| Crystal | Space group | Case | lab value | Method | Remark | Result |
|---|---|---|---|---|---|---|
| tetragonal TiPbO<sub>3</sub> | No. 99 | neutral native Ti interstitial, supercell of 30 atoms | - | HSE06 | - | calculated largest gap near E<sub>F</sub> 1.896 eV; calculated E<sub>gap</sub> (HOMO-LUMO) 0.703 eV |
| Cd₄SSeTe₂ | R3m | As(Te) center (site 2 of 2), site fraction 1/8 | - | PBE | doubtful: the moment doesn't fit the electron count, so bands are partly filled on this k-mesh | total spin moment m<sub>s</sub> of the cell 0.557 Bohr magnetons; max. atomic spin moment m<sub>s</sub> 0.091 Bohr magnetons |
| Zr<sub>3</sub>CN<sub>2</sub> | No. 71 | - | - | r2SCAN | - | electronic density of states near the Fermi level (within about 0.4 eV) 0.271 states/eV per atom |
| GaInPAs | No. 156 | (11-20) slab, 8.3 Å thick layer | - | PBE+D3 | - | ionisation energy 5.28 eV |
| wurtzite InN | P63mc | (11-20) surface, 3.5 Å film | InN (P63mc): electron affinity 5.8 eV (approximate) | PBEsol | - | CBM depth below vacuum 4.45 eV |
| GaAl2P3 | P1 | Zn substituting for Al (site 2 of 4), 1 in 8 | - | PBE | - | cell parameter a 3.871 Å; lattice parameter b 6.414 Å; lattice constant c 10.25 Å; mean distance between the dopant and its 4 nearest neighbours 2.380 Å; relative change in mean atomic volume -0.284 % |
| HfO<sub>2</sub> | - | (001)-oriented slab, thickness ≈ 8 Å, Ge substituted for the outermost Hf | - | RPBE | - | CBM depth below vacuum 4.20 eV |
| ZnMgI<sub>4</sub> | No. 10 | - | - | HSE06@PBE | - | calculated lowest direct band-gap energy E<sub>dir</sub> 3.283 eV |